{"compound": "Li4Sn3GeN4O4", "space_group": "P1, #1", "method": "MACE-MPA-0 (machine-learned potential)", "arithmetic mean of the Voigt and Reuss shear moduli [GPa]": 40.58, "VRH-averaged elastic modulus E [GPa]": 101.0, "highest Gamma-point phonon wavenumber of the calculated cell [cm⁻¹]": 694.7, "alloy formation enthalpy from the Pca21 parent compounds LiSnNO and LiGeNO [meV atom⁻¹]": 2.178, "Poisson's ratio ν_H in the Hill approximation": 0.244, "polycrystalline longitudinal elastic wave velocity v_l [km s⁻¹]": 5.102}
{"compound": "rock-salt PbSe", "space_group": "Fm-3m", "system": "(110) surface, 17.4 Å film", "method": "PBEsol", "ionisation energy [eV]": 4.62}
{"compound": "BiSbTe3", "space_group": "R3m", "system": "sheet, 1 layer", "method": "HSE06", "remark": "doubtful", "electron affinity (EA) [eV]": 4.32}
{"compound": "GeGa2Sb2Te7", "space_group": "P3m1, #156", "system": "V(Sb)⁰ (site 2 of 2), 36-site supercell", "method": "r2SCAN", "remark": "doubtful: the average over energy may be far from the value at the Fermi level itself, and can even change the other way", "density of states N(E) averaged over approximately E_F ± 0.4 eV [states/eV per atom]": 0.288}
{"compound": "zinc-blende ZnS", "method": "PBEsol", "calculated E_g [eV]": 2.08, "observed": "band gap 3.7 eV (sphalerite, 0 K)"}
{"compound": "HfPtGe2", "space_group": "Pmn21, #31", "system": "(100) face, 7.6-Å-thick slab", "method": "r2SCAN", "work function [eV]": 4.42}
{"compound": "rock-salt LiBr", "space_group": "Fm-3m", "method": "HSE06@PBE", "calculated E_g [eV]": 6.10, "observed": "band gap 7.6 eV (NaCl structure)"}
{"compound": "PdSeS", "space_group": "Pca21", "system": "(100) surface, 11.4 Å film", "method": "PBE", "work function [eV]": 5.07}
{"compound": "NiClI", "space_group": "R3m, #160", "system": "ultrathin sheet, thickness of 2 layers", "method": "PBE+D3(BJ)", "calculated E_g [eV]": 0.00}
{"compound": "InScAlGaO6", "space_group": "R3", "method": "SevenNet-0 (machine-learned potential)", "Debye temperature from elastic wave velocities [K]": 558.5}
{"compound": "HfWN", "space_group": "P31m, #157", "system": "P(N) (site 2 of 2), 1 of 9 replaced", "method": "WC", "remark": "doubtful: it includes the strain energy of another functional's geometry", "ΔE_sub [eV]": 2.98}
{"compound": "Al2B2PN3", "space_group": "P3m1", "method": "PET-OMat-S (machine-learned potential)", "arithmetic mean of the Voigt and Reuss shear moduli [GPa]": 73.64, "VRH-averaged elastic modulus E [GPa]": 195.6, "C11 [GPa]": 290.7, "C12 [GPa]": 158.7, "C13 [GPa]": 89.91, "C33 [GPa]": 460.1}
{"compound": "SnMoSe4", "space_group": "P-6m2, #187", "system": "Bi(Sn), 1 of 4 replaced", "method": "rev-vdW-DF2", "density of states N(E) averaged over approximately E_F ± 0.4 eV [states/eV per atom]": 0.360}
{"compound": "tetragonal ZrO2", "system": "(100) face, 7.2-Å-thick slab", "method": "PBEsol", "surface energy [J m-2]": 1.10, "observed": "ZrO2 (tetragonal, P42/nmc): mean surface energy 0.9 J/m² (nanostructure, surface enthalpy, nanocrystalline samples, area from XRD crystallite size, oxide melt solution calorimetry)"}
{"compound": "CuAgBr2", "space_group": "P-4m2, #115", "system": "V(Br)⁰, 32-site supercell, all Δμ = 0 relative to the elemental phases", "method": "PBE+D3(BJ)", "remark": "doubtful: it includes the strain energy of another functional's geometry", "E_f [eV]": 1.81}
{"compound": "BaSr2Hf3O9", "space_group": "P4/mmm, #123", "system": "F(O) (site 2 of 4), 1 of 18 replaced", "method": "SevenNet-l3i5+D3(BJ) (machine-learned potential)", "ΔE_sub [eV]": 0.60}